Simulation summary

Calculations on intermetallic PtCu2Al (space group P4/mmm) with r2SCAN+SOC yield an electronic DOS in a window of about ±0.4 eV centered on the Fermi energy of 0.345 states/eV per atom.

With r2SCAN, we obtain for intermetallic Ag2Tl (space group Cm) a formation energy from the elements of 0.1 eV per atom.

Calculations on Mg2 O7 Sb2 (space group C2/m) with PBEsol yield a volume per atom of 14 Å³/atom.

With PBEsol, we obtain for Al1 B2 Ga1 N4 (space group R3m) (-1% biaxial strain parallel to (0001)) (remark: without LO-TO splitting) an ω_max(Γ) of 1153 cm-1.